DFT results

| compound | space group | system | method | result |
|---|---|---|---|---|
| CsLuO₂ | P6₃/mmc | - | MACE-MPA-0 (machine-learned potential) | Voigt–Reuss–Hill shear modulus 49.75 GPa; E_Hill 125.9 GPa; elastic stiffness coefficient c11 188.9 GPa; elastic stiffness coefficient c12 56.12 GPa; elastic stiffness coefficient c13 37.86 GPa; elastic stiffness coefficient c33 166.5 GPa |
| Al₄Se₃S₃ | Cm | +0.5% axial strain in the [001] direction | r2SCAN+D3(BJ) | mean atomic volume 21 Å3/atom |
| MgRuIrSn | F4̄3m | - | hybrid DFT (HSE06) | B0 193 GPa |
| WHf₂S₂Se₄ | C2 | - | rVV10 | density of states within about 0.2 eV of the Fermi energy 0.646 states/eV per atom |
| Na2TlInBr4 | P2/m | +3% uniaxial strain along [100], other dimensions held | hybrid DFT (HSE06) | wavenumber of the lowest-lying optical phonon at the Brillouin zone centre (negative if imaginary) 27.56 cm^-1 |
| VWSe₂Te₂ | P6̄m2 | - | DFT-LDA | density of states within about 0.2 eV of the Fermi energy 0.775 states/eV per atom; maximum local spin moment 0.000 μ_B; spin polarisation of the electronic states near the Fermi level 2.42 % |
| SnPt₂S₂TeSe₃ | Cm | - | HSE06+D3(BJ) | heat of formation -0.5 eV per atom |
| Ag2Ga2S3Te | P3m1 | - | r2SCAN+D3(BJ) | density of states within about 0.2 eV of the Fermi energy 0.271 states/eV per atom |